Calculated properties

crystal	space group	case	theory	average electron effective mass [mₑ]
CaSnZr2O6	P4/mmm	-	WC	0.70
In2Sc5N7	C2/m	(001) plane strained biaxially by -1.5%	r2SCAN meta-GGA	0.41